compound  space group  method  states at the Fermi level [per eV per atom]
La3InSn6  Cmmm, no. 65  r2SCAN  0.49
Pr5Tl3  I4/mcm, no. 140  r2SCAN  0.69
La3MgIr2  Ibam  r2SCAN  0.56
C14 Laves phase UNi2  -  r2SCAN  0.96
YCd2  P6/mmm  r2SCAN  0.61
La6Ir3Se  P21/m  r2SCAN  0.61
Hf4Nb2In3C3  C2/c  r2SCAN  0.42
HfRh2Ag  P4/mmm, no. 123  r2SCAN  0.85